Calculated properties

[transition-state theory on RPBE//r2SCAN+rVV10] hydrogen-passivated (2×1) reconstruction of the silicon (001) surface, outside the reaction site, reaction Cl* + H* → HCl(g) (recombinative desorption; both atoms leave one Si atom) with both atoms from the first of two neighbouring top atoms that aren't dimerised (SiH-Cl and GeH-H), 2.36 nm² surface cell (remark: r2SCAN+rVV10 missed its lab check on barriers): lg(k/s⁻¹) at 400 °C = -3.0, lg(k/s⁻¹) at 600 °C = 0.9, lg(k/s⁻¹) at 800 °C = 3.4, lg(k/s⁻¹) at 1000 °C = 5.0
[transition-state theory on HSE06-D3(BJ)//r2SCAN+rVV10 with a CCSD(T) cluster correction] α-cristobalite SiO2(101) with 4.9 single silanols per nm², etch step (*O)3SiF + HF(g) + MeOH(g) → (*O)2SiF2 + *OH + CH3OH(g) (HF breaking the Si-O back bond, with MeOH as the proton's relay), 1.63 nm² cell (remark: r2SCAN+rVV10 missed its lab check on barriers; the products lie above the transition state): decadic logarithm of the barrier-crossing rate constant in s⁻¹ from the adsorbed state at 25 °C = -16.5, decadic logarithm of the barrier-crossing rate constant in s⁻¹ from the adsorbed state at 250 °C = -4.4, decadic logarithm of the barrier-crossing rate constant in s⁻¹ from the adsorbed state at 600 °C = 2.1